- O vacancy with added F near the interface of SiO2 on the polar faces of GaN, 0.7 Å inside the a-SiO₂ layer, measured from interface 1 with the Ga-face (0001) of GaN: HSE06 (remark: one site in one model; not checked against measurements) binding energy (positive if bound) relative to interstitial F 4.2 Å into the amorphous SiO2 (Fermi level at the VBM of GaN) 2.28 eV, binding energy (positive if bound) relative to interstitial F 4.2 Å into the amorphous SiO2 (Fermi level at mid-gap of GaN) 3.66 eV, binding energy (positive if bound) relative to interstitial F 4.2 Å into the amorphous SiO2 (Fermi level at the CBM of GaN) 1.06 eV